First-principles data

Task: estimate the r2SCAN+rVV10 with HSE06 band edges result for Pm-3m RuAl(100) on P4/nmm LaCuOS(001) (remark: this method failed a lab check: a barrier's change between two metals on one substrate).
Answer: electron barrier 1.43 eV and hole barrier 1.42 eV

Task: estimate the dielectric-dependent PBE0 result for a Ga0.8Si0.2O1.16N0.29/GaAs gate stack (remark: a learned potential made the glass; this method failed its lab check).
Answer: theoretical insulator gap 4.349 eV

Q: What does r2SCAN+rVV10 give for the Pnma PtSi(101)/R-3m Bi2Se3(0001) interface?
A: The shortest distance across is 2.55 Å and the interface dipole is 0.25 eV.

Q: What does r2SCAN with HSE06 band edges give for largely disordered Tl3Mg on amorphous Al2O3 with 2 O/nm² between them (remark: a learned potential made the glass; doubtful)?
A: The hole barrier is 4.177 eV.